At the DD-r2SCAN + one-dimensional multiphonon theory with HSE06 coupling level, vanadium (V, which isn't a vacancy) on Si's site in Si2N2O (Cmc21) (net spin 2 μB at charge -1 and 3 μB at charge -2) (remark: such values missed their lab check badly, and real capture can be far faster) shows a direct multiphonon capture cross-section at 300 K (electron capture at charge -1) of 2e-19 cm². At the HSE06 + one-dimensional multiphonon theory level, interstitial O in MgO (Fm-3m) (net spin 1 μB at charge -1 and 0 μB at charge -2) (remark: one charge is never the lowest (negative U); the carrier changes its orbital on the way; one vibration describes it poorly; such values missed their lab check badly, and real capture can be far faster) shows a direct multiphonon capture cross-section at 300 K (electron capture at charge -1) of 3.7e-21 cm², a direct multiphonon capture cross-section at 150 K (electron capture at charge -1) of 1.6e-22 cm², a direct multiphonon capture cross-section at 450 K (electron capture at charge -1) of 1.9e-20 cm², a direct multiphonon capture coefficient at 300 K (electron capture at charge -1) of 7.2e-14 cm³/s and an activation energy of the capture cross-section near 300 K (electron capture at charge -1) of 0.11 eV. At the HISS + one-dimensional multiphonon theory with HSE06 coupling level, the As–Cl complex (As$_\text{Si}$–Cl$_\text{C}$) in 4H-silicon carbide (hh configuration (C at an h site, Si at an h site), magnetic moment 1 μB in charge state +1 and 0 μB in charge state 0) (remark: depends on the cell's size; near or past the s-wave limit, so it only shows fast capture; such values missed their lab check badly, and real capture can be far faster) shows a direct multiphonon capture cross-section at 300 K (electron capture at charge +1) of 1.4e-13 cm². At the r2SCAN + one-dimensional multiphonon theory with HSE06 coupling level, As substituting for Se (As$_\text{Se}$) in zinc-blende ZnSe (F$\bar{4}$3m) (spin-polarized, total moment 0 μB at charge state +1 and 1 μB at charge state 0) (remark: one vibration describes it poorly; one charge would lose its carrier to a band; from an extrapolated curve; such values missed their lab check badly, and real capture can be far faster) shows a direct multiphonon capture cross-section at 300 K (hole capture at charge 0) of 1.6e-21 cm². According to HSE06 + one-dimensional multiphonon theory, a Hf-site vacancy (V$_\text{Hf}$) in ordered Hf$_{0.5}$Zr$_{0.5}$O$_{2}$ (Pc) (spin-polarized, total moment 1 μB at charge state -1 and 0 μB at charge state -2) (remark: such values missed their lab check badly, and real capture can be far faster) has a direct multiphonon capture cross-section at 300 K (electron capture at charge -1) of 1.4e-24 cm², a direct multiphonon capture cross-section at 450 K (electron capture at charge -1) of 5.5e-23 cm² and a direct multiphonon capture coefficient at 300 K (electron capture at charge -1) of 1.2e-17 cm³/s. At the HSE06 + one-dimensional multiphonon theory level, Ni on La's site in hexagonal La2O3 (P-3m1) (net spin 6 μB at charge +3 and 5 μB at charge +2) (remark: the same atoms are lower as another defect; the spin is unsure; the host also self-traps holes; from an extrapolated curve; such values missed their lab check badly, and real capture can be far faster) shows a direct multiphonon capture cross-section at 300 K (hole capture at charge +2) of 2.5e-19 cm², a direct multiphonon capture cross-section at 150 K (hole capture at charge +2) of 1.3e-20 cm², a direct multiphonon capture cross-section at 450 K (hole capture at charge +2) of 9.9e-19 cm², a direct multiphonon capture coefficient at 300 K (hole capture at charge +2) of 2e-12 cm³/s and an activation energy of the capture cross-section near 300 K (hole capture at charge +2) of 0.10 eV. At the HISS + one-dimensional multiphonon theory with HSE06 coupling level, O on C's site next to a vacancy of C in C (Fd-3m) (net spin 0 μB at charge +2 and 1 μB at charge +1) (remark: may be a broken-symmetry spin state; such values missed their lab check badly, and real capture can be far faster) shows a direct multiphonon capture cross-section at 300 K (hole capture at charge +1) of 4.7e-19 cm². According to DD-r2SCAN + one-dimensional multiphonon theory with HSE06 coupling, Sn on Ga's site next to a vacancy of Zn in InGaZnO4 (P2/m) (with its cations ordered, net spin 1 μB at charge 0 and 0 μB at charge -1) (remark: one charge is never the lowest (negative U); from an extrapolated curve; near or past the s-wave limit, so it only shows fast capture; such values missed their lab check badly, and real capture can be far faster) has a direct multiphonon capture cross-section at 300 K (hole capture at charge -1) of 1e-13 cm². At the DD-r2SCAN + one-dimensional multiphonon theory with HSE06 coupling level, Cr substituting for Al (Cr$_\text{Al}$) in wurtzite aluminum nitride (spin-polarized, total moment 4 μB at charge state -1 and 5 μB at charge state -2) (remark: such values missed their lab check badly, and real capture can be far faster) shows a direct multiphonon capture cross-section at 300 K (electron capture at charge -1) of 5.8e-18 cm². According to HISS + one-dimensional multiphonon theory with HSE06 coupling, vanadium substituting for Zn in B4 zinc oxide (spin-polarized, total moment 1 μB at charge state +2 and 2 μB at charge state +1) (remark: other routes probably dominate; such values missed their lab check badly, and real capture can be far faster) has a direct multiphonon capture cross-section at 300 K (electron capture at charge +2) of 6.5e-17 cm² and a direct multiphonon capture cross-section at 300 K (hole capture at charge +1) of 1.1e-20 cm². At the HSE06 + one-dimensional multiphonon theory level, Co substituting for Ti (Co$_\text{Ti}$) in rutile titanium dioxide (spin-polarized, total moment 4 μB at charge state -1 and 3 μB at charge state -2) (remark: the spin is unsure; depends on the cell's size; depends on where the coupling is taken; such values missed their lab check badly, and real capture can be far faster) shows a direct multiphonon capture cross-section at 300 K (electron capture at charge -1) of 5.5e-21 cm², a direct multiphonon capture cross-section at 150 K (electron capture at charge -1) of 1.9e-21 cm², a direct multiphonon capture cross-section at 450 K (electron capture at charge -1) of 2.1e-20 cm², a direct multiphonon capture coefficient at 300 K (electron capture at charge -1) of 6.9e-14 cm³/s and an activation energy of the capture cross-section near 300 K (electron capture at charge -1) of 0.07 eV. According to DD-r2SCAN + one-dimensional multiphonon theory with HSE06 coupling, Ni substituting for Al (Ni$_\text{Al}$) in rhombohedral lanthanum aluminate (R$\bar{3}$c) (spin-polarized, total moment 1 μB at charge state 0 and 2 μB at charge state -1) (remark: from an extrapolated curve; other routes probably dominate; such values missed their lab check badly, and real capture can be far faster) has a direct multiphonon capture cross-section at 300 K (hole capture at charge -1) of 6.7e-16 cm². According to r2SCAN + one-dimensional multiphonon theory with HSE06 coupling, vanadium substituting for Ga in beta-gallium oxide (Ga sublattice position coordinated by 6 O atoms, mean separation 2.00 Å, total spin magnetization 0 μB (charge state +2), 1 μB (charge state +1), metastable state of the +2 defect) (remark: from an extrapolated curve; other routes probably dominate; depends on where the coupling is taken; such values missed their lab check badly, and real capture can be far faster) has a direct multiphonon capture cross-section at 300 K (electron capture at charge +2) of 7.5e-20 cm². According to r2SCAN + one-dimensional multiphonon theory with HSE06 coupling, Mg substituting for Al (Mg$_\text{Al}$) in alpha-alumina (R$\bar{3}$c) (spin-polarized, total moment 1 μB at charge state 0 and 0 μB at charge state -1) (remark: depends on the cell's size; from an extrapolated curve; near or past the s-wave limit, so it only shows fast capture; such values missed their lab check badly, and real capture can be far faster) has a direct multiphonon capture cross-section at 300 K (hole capture at charge -1) of 9.4e-15 cm². At the HSE06 + one-dimensional multiphonon theory level, Hf substituting for Ga (Hf$_\text{Ga}$) in zinc-blende gallium phosphide (spin-polarized, total moment 1 μB at charge state 0 and 2 μB at charge state -1) (remark: such values missed their lab check badly, and real capture can be far faster) shows a direct multiphonon capture cross-section at 300 K (electron capture at charge 0) of 1.7e-15 cm², a direct multiphonon capture cross-section at 150 K (electron capture at charge 0) of 1.8e-15 cm², a direct multiphonon capture cross-section at 450 K (electron capture at charge 0) of 1.6e-15 cm², a direct multiphonon capture coefficient at 300 K (electron capture at charge 0) of 3.3e-08 cm³/s and an activation energy of the capture cross-section near 300 K (electron capture at charge 0) of 0.00 eV. According to r2SCAN + one-dimensional multiphonon theory with HSE06 coupling, the S–vacancy complex (S$_\text{N}$–V$_\text{N}$) in wurtzite gallium nitride (spin-polarized, total moment 0 μB at charge state +2 and 1 μB at charge state +1) (remark: the pair isn't bound at some charges; other routes probably dominate; such values missed their lab check badly, and real capture can be far faster) has a direct multiphonon capture cross-section at 300 K (hole capture at charge +1) of 2.4e-21 cm².